Calculations on a surface Ti atom (bonded to 8 Si, and to C of the adsorbate; 0.1 Å above the adsorbate-free surface's top heavy atom) beside intact adsorbed MgCp2 on bare TiSi<sub>2</sub> (001) substrate (C54 phase) (coverage 0.64 per nm²) with RPBE ΔSCF on r2SCAN+rVV10 geometries (remark: its lab check passed, but had no case like this; the thin slab distorts; the surface is metastable, as it has a lower form; partly dissociated, with a bond stretched by over 18%) yield a binding energy offset of the titanium 2p3/2 photoemission peak from the substrate's own peak of 0.66 eV.